monolayer ZrS$_3$/NiSi$_2$(110) interface / r²SCAN+rVV10 with HSE06 band edges (remark: this method failed a lab check: a barrier's change between two contacts, against spectra) / n-SBH: 0.024 eV / p-SBH: 2.00 eV
IrO2 on InGaP2(001) / r²SCAN with HSE06 band edges (remark: this method failed a lab check: a barrier's change between two contacts on one III–V crystal; this method failed a lab check: a barrier's change between two nitrides or other such compounds on Si or Ge) / n-SBH: 0.96 eV / p-SBH: 0.78 eV
monolayer PdSe$_2$/Cr(110) interface / r²SCAN+rVV10 with HSE06 band edges (remark: the sheet didn't stay whole; this method failed a lab check: a barrier's change between two contacts, against spectra) / n-SBH: 1.123 eV / p-SBH: 1.122 eV
interface between Ba and InAs(001) / r²SCAN with HSE06 band edges (remark: this method failed a lab check: a barrier's change between two contacts on one III–V crystal; this method failed a lab check: a barrier's change between two nitrides or other such compounds on Si or Ge) / n-SBH: -0.68 eV / p-SBH: 0.93 eV
monolayer WSe$_2$/NbC(100) interface / r²SCAN+rVV10 with HSE06 band edges (remark: this method failed a lab check: a barrier's change between two contacts, against spectra) / n-SBH: 0.361 eV / p-SBH: 1.389 eV
CaSi on ZnTe(110) / r²SCAN with HSE06 band edges (remark: this method failed a lab check: a barrier's change between two contacts on one III–V crystal; this method failed a lab check: a barrier's change between two nitrides or other such compounds on Si or Ge) / n-SBH: 0.45 eV / p-SBH: 1.51 eV
P-3m1 SiTe2(01-11) on Fm-3m GeTe(100) / r²SCAN+rVV10 with HSE06 band edges (remark: this method failed a lab check: a barrier's change between two metals on one substrate) / n-SBH: 0.62 eV / p-SBH: -0.33 eV
interface between Ru$_2$Si and AlGaN$_2$(000$\bar{1}$) / r²SCAN with HSE06 band edges (remark: this method failed its lab check) / n-SBH: 1.86 eV / p-SBH: 2.33 eV
Ru$_2$B$_3$(10$\bar{1}$0)/HfSiO$_4$(100) Schottky contact / r²SCAN+rVV10 with HSE06 band edges (remark: this method failed a lab check: a barrier's change between two metals on one substrate) / n-SBH: 2.62 eV / p-SBH: 4.67 eV
P63/mmc Nb4AlC3(0001) on Fddd SrN6(011) / r²SCAN+rVV10 with HSE06 band edges (remark: this method failed a lab check: a barrier's change between two metals on one substrate) / n-SBH: 1.78 eV / p-SBH: 3.13 eV
interface between CoSi and Si(111), with interfacial In / r²SCAN with HSE06 band edges (remark: this method failed its lab check) / n-SBH: 0.57 eV / p-SBH: 0.55 eV
CoSn$_2$(101)/BaTe(100) Schottky contact / r²SCAN+rVV10 with HSE06 band edges (remark: this method failed a lab check: a barrier's change between two metals on one substrate) / n-SBH: 1.07 eV / p-SBH: 0.97 eV
interface between ScPd$_2$Ga and In$_2$AsP(110) / r²SCAN with HSE06 band edges (remark: this method failed its lab check) / n-SBH: -0.13 eV / p-SBH: 0.88 eV
Si/a-ScO$_{1.09}$N$_{0.27}$ interface / r²SCAN with hybrid band edges (remark: a learned potential made the glass; this method failed its lab check) / electron barrier height: 1.102 eV / hole barrier height: 2.039 eV
Fm-3m ScB12(110) on Fm-3m ZrO2(110) / r²SCAN+rVV10 with HSE06 band edges (remark: this method failed a lab check: a barrier's change between two metals on one substrate) / n-SBH: 1.50 eV / p-SBH: 3.49 eV
Se-doped NiSi(100)/Si(111) interface (Se on Si site), 1.3×10¹⁴ per cm² / HSE06 (remark: an idealized interface; the same calculation in r2SCAN failed its lab check) / electron Schottky barrier height: 0.41 eV / p-type Schottky barrier height: 0.74 eV